Computed values

When Hf₂TiCrN₄ (P2/m) (biaxially strained by +0.5% in the (100) plane) is calculated with DFT (PBE), the unit-cell parameter a is 5.254 Å, the unit-cell edge length b is 3.151 Å, the lattice parameter c is 5.451 Å, the ρ is 10.06 g/cm3, the mean distance to the closest neighbouring atom is 2.177 Å and the distance from nitrogen to the closest atom in its first coordination shell is 2.156 Å.
When Ta₄WTiC₆ (C2/m) (biaxially strained by +1.2% in the (100) plane) is calculated with r2SCAN meta-GGA, the unit-cell parameter a is 5.391 Å, the unit-cell edge length b is 9.508 Å, the lattice parameter c is 5.490 Å, the ρ is 12.89 g/cm3, the mean distance to the closest neighbouring atom is 2.211 Å and the distance from tungsten to the closest atom in its first coordination shell is 2.221 Å.